DFT results

DFT (r2SCAN) run on BaSrScTaO6 [Cm] finished: mean atomic volume = 13.6 Å³ per atom
DFT-PBEsol run on CsH2SI [Pmma] (remark: doubtful) finished: directional harmonic mean hole mass ⟨1/mh*⟩⁻¹ = 1.203 m0